Calculated properties

We ran ωB97M-V//r²SCAN+rVV10 on the etch step (*O)3Si(OH) + HCl(g) → (*O)2SiCl(OH) + *OH (HCl breaking the Si-O back bond) on amorphous SiO2 surface with 4.1 OH nm⁻² (Si site with initial Si–O bond lengths of 1.60, 1.63, 1.64 and 1.64 Å, cell area 1.45 nm²) (remark: r2SCAN+rVV10 missed its lab check on barriers; one patch of a glass that a learned potential made; one site of one small amorphous model; the surface is metastable, as it has a lower form) and found that its barrier height measured from the adsorbed state is 1.44 eV, its ΔE_TS (relative to the separated reactants) is 1.11 eV and its E_a,rev is 1.61 eV.